DFT results

- ferroelectric orthorhombic hafnium oxide, defect pair of an yttrium substitutional on hafnium and an oxygen monovacancy, charge 0, spin 1/2, on the O site with 3 Hf at a mean 2.10 Å, about C1 symmetry, nucleus: Hf with 6 O at 2.02 to 2.22 Å, 3.57 Å from the atom with the most spin: PBEsol on HSE06 geometries (remark: the electron may be partly the host's own) net spin on the atom (in its Voronoi cell) 0.160 electrons
- 3C-SiC (F-43m), Al on Si's site next to a vacancy of C, 3C polytype, charge 0, spin 1/2, about Cs symmetry, nucleus: Si with 3 C at 1.86 to 1.91 Å, 3.22 Å from the atom with the most spin, mean of 2 alike: HSE06 net spin on the atom (in its Voronoi cell) 0.108 electrons, net s spin on the atom (in its PAW sphere) 0.009 electrons, net p spin on the atom (in its PAW sphere) 0.027 electrons, net d spin on the atom (in its PAW sphere) 0.008 electrons
- ordered Hf0.5Zr0.5O2 (Pc), silver substitutional on hafnium, polar orthorhombic phase, Hf and Zr in alternate (001) planes, charge 0, spin 1/2, about C1 symmetry, nucleus: Hf with 7 O at 2.09 to 2.25 Å, 3.79 Å from the atom with the most spin: PBEsol on HSE06 geometries net spin on the atom (in its Voronoi cell) 0.003 electrons
- beta-gallium oxide, defect pair of a beryllium substitutional on gallium and a chlorine substitutional on oxygen, charge +1, spin 1/2, on the Ga site with 4 O at a mean 1.84 Å and the O site with 3 Ga at a mean 1.91 Å, about C1 symmetry, nucleus: Ga with 4 O at 1.82 to 1.94 Å, 1.94 Å from the atom with the most spin: DD-PBE0 on HSE06 geometries net spin on the atom (in its Voronoi cell) -0.006 electrons